Calculated properties

formula & symmetry & system & functional & remark & result \\
\hline
(010) β-Ga2O3 hydroxylated to 5.8 bridging and 5.8 terminal OH/nm² & - & N atom (in C9H17N2Zr; bonded to 2 C and Zr, and to Ga of the surface) of the adsorbed product of the step O-H* + ZrCp(NMe2)3 → O-Zr(C5H5)(NMe2)2* + HNMe2, adsorbate coverage of 0.73 per nm² & HSE06 ΔSCF on r2SCAN+rVV10 geometries & its lab check passed, but had no case like this; the product may have lower forms & core-level N 1s binding energy (from the vacuum level of the adsorbate-free surface, calibrated to one measured line) 402.95 eV \\
zinc-blende GaAs & F-43m & substitutional bismuth on the gallium site, total spin moment of 1 μB in the +1 charge state and 0 μB in the 0 charge state & DFT (r2SCAN) & such values missed their lab check & relaxation energy (charge +1, from the geometry of charge 0) 0.09 eV; Huang Rhys factor (charge +1, from the geometry of charge 0) 4.6; effective phonon energy (charge +1, along the +1/0 configuration coordinate) 19 meV; relaxation energy (charge 0, from the geometry of charge +1) 0.10 eV; Huang Rhys factor (charge 0, from the geometry of charge +1) 4.7; effective phonon energy (charge 0, along the +1/0 configuration coordinate) 19 meV \\
amorphous In-Ga-Zn-O (In:Ga:Zn = 2:3:1) & - & O atom (bonded to 3 In and 1 Zn; 2.95 Å from the defect) at an O vacancy holding one H (charge +1; as H on metal; the missing O was bonded to 1 In and 2 Ga; nearest metals Ga at 1.6 Å, In at 2.5 Å, Ga at 2.8 Å, Ga at 2.8 Å and In at 3.2 Å) & DFT (r2SCAN) & such values missed their lab check; a learned potential made the glass; includes a lasting rearrangement of the glass & quadrupole coupling C_Q of ¹⁷O 2.61 MHz; field-gradient asymmetry η 0.60 \\
gaseous MgCp2(OH2) & - & name: aquabis(cyclopentadienyl)magnesium & r2SCAN-D4//ωB97X-D3(BJ) & not checked against measurements; more diffuse functions might bind the anion more & adiabatic electron affinity (the anion is rearranged) 0.21 eV; anion vertical detachment energy (the anion is rearranged) 0.24 eV \\
polar orthorhombic (Pca21) HfO2 with N on 3.12% of the anion sites and compensating vacancies on 1.56% of the O sites & - & (111) film at -2% biaxial strain, Hf32O61N2 cell, uniform polarization reversal with oxygen crossing the cation planes, through Pbcm & DFT-PBEsol & not checked against measurements & switching barrier 168.0 meV per formula unit; energy of the reversed state relative to the start, with the dopants left in place 23.5 meV per formula unit; spontaneous polarization (half the charge switched along c) 66.2 μC/cm² \\
S vacancy plus Cl close to the interface between amorphous Al2O3 and a MoS2 monolayer & - & d = 1.5 Å from interface 1 into ML MoS2 & TASK & one site in one model; shallow levels aren't counted & stable charge with the Fermi level at the VBM of monolayer MoS2 1 e; stable charge with the Fermi level at the CBM of monolayer MoS2 0.00 e \\
α-cristobalite SiO2(101) with 2.4 OSiMe3 and 2.4 OH per nm² & - & C atom (in a molecule with no bond to the surface; bonded to 3 H and C; one of 4 alike) of intact adsorbed Hf(NEtMe)4, coverage 0.61 per nm² & r2SCAN ΔSCF on r2SCAN+rVV10 geometries & its lab check passed, but had no case like this; one of several forms of this termination & core-level C 1s binding energy (from the vacuum level of the adsorbate-free surface, calibrated to one measured line) 289.31 eV \\
amorphous InGaZnO4 with 6.9 OH per nm² & - & F atom (in F4Mo; bonded to Mo) of the adsorbed product of the step O-H* + O-MoF5* → (O)2MoF4* + HF (earlier: MoF6 binds at O-H and loses F as HF), coverage 0.86 per nm² & r2SCAN+rVV10 & one small patch, and a learned potential made the glass; the surface is metastable, as it has a lower form; the product may have lower forms & bond length F-Mo 1.85 Å; height above the adsorbate-free surface's top heavy atom -0.5 Å \\
Pb_W defect in a free-standing 2H-WSe2 monolayer & - & - & hybrid DFT (HSE06) & the spin is unsure; such sites, shapes and spins missed their lab check & net spin moment (charge +1) 3 μB; net spin moment (charge 0) 2 μB \\
HF-covered tetragonal SrTiO3(001), TiO2-terminated, at 2.5 HF per nm², starting from the bare surface & - & reaction HF(g) → HF(surface, split or whole), 1.21 nm² surface cell & HSE06//r2SCAN+rVV10 & not checked against measurements; a rebuilt layer, which a real surface needn't reach & mean reaction energy (from zero up to this coverage) -1.83 eV; mean reaction energy (from 0.8 per nm² up to this coverage) -1.78 eV \\
bare Rh(111) surface & - & surface Rh atom (bonded to 9 Rh, and to C and 2 Co of the adsorbate; 0.1 Å above the adsorbate-free surface's top heavy atom) beside intact adsorbed dicobalt hexacarbonyl tert-butylacetylene, adsorbate coverage of 1.01 per nm² & RPBE ΔSCF on r2SCAN+rVV10 geometries & its lab check passed, but had no case like this; partly dissociated, with a bond stretched by over 18%; at best metastable, as a reacted form is lower & core-level Rh 3d5/2 binding energy (from the Fermi level, calibrated to one measured line) 307.28 eV; core-level Rh 3d5/2 binding-energy shift (relative to the substrate's own line) 0.06 eV \\
amorphous In-Ga-Zn oxide (In:Ga:Zn = 1:1:4) & - & O atom (bonded to 1 Ga and 2 Zn; 3.61 Å from the defect) at interstitial H (charge +1; as a hydroxyl; nearest metals Zn at 2.4 Å, In at 2.5 Å, Zn at 2.5 Å, In at 2.6 Å and Zn at 2.7 Å) & LAK on r2SCAN geometries & such values missed their lab check; a learned potential made the glass; includes a lasting rearrangement of the glass & quadrupole coupling C_Q of ¹⁷O 3.77 MHz \\
polar orthorhombic (Pca21) HfO2 with La on 3.12% of the cation sites and P on 3.12% of the cation sites & - & stress-free, one quasi-random Hf30LaPO64 cell, uniform polarization reversal with the polar and spacer layers swapping roles & DFT (r2SCAN) & not checked against measurements & energy of the reversed state relative to the start, with the dopants left in place 8.1 meV per formula unit; spontaneous polarization (half the charge switched along c) 44.6 μC/cm² \\
BaTiO3–CaTiO3 perovskite superlattice with (111) orientation & - & 1/1 cation-layer sequence, fully relaxed, R3 symmetry, pseudocubic axes in ascending order a ≤ b ≤ c & r2SCAN+rVV10 & not checked against measurements; the cell is polar, so this may be a frozen ferroelectric's response & ionic polarization from formal charges 30.5 μC/cm² \\
diamond (C) & - & substitutional tungsten dopant, charge +1, spin 1/2, about D2d symmetry, nucleus: C with 4 C at 1.54 to 1.56 Å, 2.96 Å from the atom with the most spin, mean of 8 alike & hybrid DFT (HSE06) & - & principal ¹³C hyperfine value (smallest in size) 0.18 MHz; principal ¹³C hyperfine value (middle in size) 0.37 MHz; principal ¹³C hyperfine value (largest in size) 2.49 MHz; core-polarization part of the isotropic ¹³C hyperfine coupling 0.10 MHz \\
wurtzite GaN & P63mc & In on Ga's site next to interstitial F, charge -1, Cs symmetry, local vibrational mode: the highest of 7 found about its light atoms, mostly of atoms other than the defect's F & PBEsol at r2SCAN's lattice & further local modes may be missing & harmonic wavenumber 803 cm-1 \\
amorphous In-Ga-Zn-O (In:Ga:Zn = 3:2:1) & - & In atom (neighbours O at 2.08, 2.13, 2.22, 2.26, 2.27 and 2.58 Å; nearest metal In at 3.17 Å; 2.59 Å from the defect) at interstitial H (charge +1; as a hydroxyl; nearest metals Ga at 2.4 Å, Zn at 2.4 Å, Zn at 2.6 Å, In at 2.6 Å and In at 2.7 Å) & r2SCAN ΔSCF & not checked against measurements; a learned potential made the glass; without the cell's charged background, about 0.2 eV higher per unit of positive charge & core-level In 3d binding-energy shift (relative to its element's mean in the defect-free film) 0.27 eV \\
alpha-Al2O3 & R-3c & Nb on Al's site, net spin 1 μB at charge +1 and 2 μB at charge 0 & DD-r2SCAN & such values missed their lab check & emission width at 0 K (electron capture at charge +1) 0.77 eV; emission width at 0 K (hole capture at charge 0) 0.73 eV \\
p(2×2)-reconstructed Si(100) (initially bare, buckled dimers) after an uptake of 13.5 F atoms nm⁻² & - & one impact of a neutral 15 eV Ar atom, incident along the normal, aimed at a point 0.1 Å from the highest atom, which is F, on a line that passes 0.10 Å from F 1.0 Å above the top and 1.01 Å from Si 0.2 Å below the top, slab at 0 K, depths below the host's highest atom, negative above it & r2SCAN molecular dynamics & the total energy wasn't well conserved; one trajectory, not a mean & kinetic energy of the projectile (at 96.7 fs) 0.26 eV; kinetic energy of the projectile (at 138 fs) 0.32 eV; kinetic energy of the projectile (at 180 fs) 0.19 eV; kinetic energy of the projectile (at 222 fs) 0.55 eV; kinetic energy of the projectile (at 294 fs) 0.64 eV; kinetic energy of the projectile (at 330 fs) 0.61 eV \\
2H-AlN & - & pair made of substitutional oxygen on the nitrogen site and substitutional beryllium on the aluminum site, energetically preferred configuration in each charge state & hybrid DFT (HSE06) & not checked against measurements & change in formation energy at a hydrostatic volume change of -1.5% (charge 0) -85 meV; change in formation energy at a hydrostatic volume change of +1.5% (charge 0) 77 meV; change in formation energy at -2% biaxial strain in the (001) plane (charge 0) -143 meV; change in formation energy at +2% biaxial strain in the (001) plane (charge 0) 75 meV; change in formation energy at -1% strain under uniaxial stress along [100] in the most favourable orientation (charge 0) -57 meV; change in formation energy at +1% strain under uniaxial stress along [100] in the most favourable orientation (charge 0) -2 meV \\
H2(a) → 2 H(a) over Ru(0001) predosed with Cl to 6.9 atoms/nm² & - & surface cell area 1.02 nm² & harmonic transition-state theory on optB88-vdW//rev-vdW-DF2 & the same calculation in rev-vdW-DF2 missed its lab check on clean surfaces' barriers; any barrier to entering the layer is left out & log10 of the reaction probability per collision from the gas (300 °C, if the layer doesn't block it) -3.0 \\
amorphous In-Ga-Zn-O (In:Ga:Zn = 1:2:1) & - & Ga atom (bonded to 4 O; 2.22 Å from the defect) at interstitial H (charge -1; as a hydroxyl; nearest metals Ga at 2.2 Å, Zn at 2.4 Å, Zn at 2.5 Å, Ga at 2.5 Å and Zn at 2.6 Å) & DFT (r2SCAN) & such values missed their lab check; a learned potential made the glass; metals trap two of the electrons, and in HSE06 such forms are almost never as stable as charge +1; includes a lasting rearrangement of the glass & quadrupole coupling C_Q of ⁷¹Ga 9.5 MHz; field-gradient asymmetry η 0.88 \\
a-HfO2 functionalized with OH at 6.7 groups/nm² & - & surface O atom (bonded to H and Hf, and to Ta of the adsorbate; donating an H bond to O; 1.7 Å below the adsorbate-free surface's top heavy atom) beside the adsorbed product of the step O-H* + TaCl5 → O-TaCl4* + HCl, adsorbate coverage of 0.84 per nm² & r2SCAN ΔSCF on r2SCAN+rVV10 geometries & its lab check passed, but had no case like this; one small patch, and a learned potential made the glass; the product may have lower forms & core-level O 1s binding energy (from the vacuum level of the adsorbate-free surface, calibrated to one measured line) 536.40 eV; core-level O 1s binding-energy shift (relative to the substrate's own line) 2.05 eV; initial-state part of the O 1s shift (relative to the substrate's own line) 1.27 eV; final-state (screening) part of the O 1s shift (relative to the substrate's own line) 0.78 eV \\
two-layer SnSSe on SnS2 heterostructure in the AbC CaB stacking, with S-Sn-Se sequence from the bottom in the top layer & - & site letters run upward, cations lowercase and anions uppercase, layers constrained to equal in-plane lattice constants & DFT (LDA) & not checked against measurements & energy relative to AbC AbC stacking 87.71 meV per unit cell; interlayer spacing between the facing atomic planes 3.615 Å; electrostatic potential step (vacuum above minus below) 285.8 mV \\
ordered Hf0.5Zr0.5O2 & P2_1 & gold interstitial, ordered alloy, chemical potentials referenced to the elemental phases & hybrid DFT (HSE06) & a lower state may be missing; not checked against measurements & formation energy with Fermi level in mid gap 7.14 eV; most stable charge with Fermi level in mid gap 1 e; formation energy with Fermi level at valence band top (charge +4) 0.47 eV; formation energy with Fermi level at valence band top (charge +3) 0.76 eV; formation energy with Fermi level at valence band top (charge +1) 4.27 eV; formation energy with Fermi level at valence band top (charge -1) 11.15 eV \\
Pd2Si & P-62m & Fe2P-type structure, in tension along [0001], other stresses relaxed & RPBE & past the first instability in r2SCAN & true tensile stress (at 12.5% tensile strain) 8.92 GPa; true tensile stress (at 15% tensile strain) 10.8 GPa; true tensile stress (at 17.5% tensile strain) 12.7 GPa; true tensile stress (at 20% tensile strain) 14.5 GPa; true tensile stress (at 22.5% tensile strain) 16.0 GPa; true tensile stress (at 25% tensile strain) 17.2 GPa \\
gas-phase dissociative electron attachment e⁻ + ZrCl2(OiPr) → ZrCl2⁻ + OiPr & - & - & CCSD(T)//ωB97X-D3(BJ) & not checked against measurements & thermochemical threshold energy at 0 K 3.95 eV \\
a-Ga-Zn-O (cation ratio Ga:Zn = 1:5) & - & Zn atom (neighbours O at 1.90, 2.01 and 2.17 Å; H at 1.63 Å; nearest metal Zn at 2.62 Å; 1.63 Å from the defect) at an O vacancy holding two H (charge 0; as two H on metals; the missing O was bonded to 1 Ga and 3 Zn; nearest metals Ga at 1.6 Å, Zn at 2.1 Å, Zn at 2.2 Å, Zn at 3.0 Å and Zn at 3.5 Å) & LAK on r2SCAN geometries & such values missed their lab check; a learned potential made the glass; includes a lasting rearrangement of the glass & quadrupole coupling C_Q of ⁶⁷Zn 39.9 MHz; field-gradient asymmetry η 0.71 \\
binding of C4H4O6²⁻ to [Mn(H2O)6]³⁺ in water to give [Mn(C4H4O6)(H2O)4]⁺ and 2 H2O & - & ligand, in any protonation state: L-tartrate & ωB97M-V/C-PCM//B3LYP-D4 with no outer waters & the same calculation in ωB97M-V/SMD missed its lab check & log10 of the binding constant at 25 °C 44.4 \\
Ge(111) terminated by one H atom per outermost Ge atom & - & reaction Ge-H* + InMe3 → Ge-InMe2* + CH4 (ligand exchange on a hydrogen-ended surface), 1.25 nm² surface cell & transition-state theory on ωB97M-V//r2SCAN+rVV10 & not checked against measurements & log10 of the rate of crossing the barrier in s⁻¹ (from the gas at 1 Torr, per free site, 100 °C) -10.9; log10 of the rate of crossing the barrier in s⁻¹ (from the gas at 1 Torr, per free site, 200 °C) -8.6; log10 of the rate of crossing the barrier in s⁻¹ (from the gas at 1 Torr, per free site, 300 °C) -7.1; log10 of the rate of crossing the barrier in s⁻¹ (from the gas at 1 Torr, per free site, 400 °C) -6.0; log10 of the rate constant of crossing the barrier in s⁻¹ (from the adsorbed state, 100 °C) -4.0; log10 of the rate constant of crossing the barrier in s⁻¹ (from the adsorbed state, 200 °C) -0.6 \\
ordered In0.5Al0.5P & P-4m2 & substitutional niobium on the aluminum site, μ_i = μ_i(pure element) for every species & r2SCAN with HSE06 band edges & not checked against measurements & formation energy with Fermi level in mid gap 1.78 eV; most stable charge with Fermi level in mid gap 0.00 e \\
clean molybdenum (110) surface & - & ordered monolayer of the phosphonic acid C6H2F5O3P (R-PO(OH)2 → RPO3H* + ½ H2, R = pentafluorophenyl), 3.58 molecules per square nanometre, with 2 in the computational cell & rev-vdW-DF2 & this kind of calculation missed its lab check; such tilts were far too large & mean tilt of the tails from the surface normal 10 degrees \\